Calculated properties

Q: What does r2SCAN give for Y2MgAl (Fm-3m)?
A: The bulk modulus is 57 GPa.

Task: estimate the r2SCAN result for MoNiP2 (P6_3/mmc).
Answer: bulk modulus 200 GPa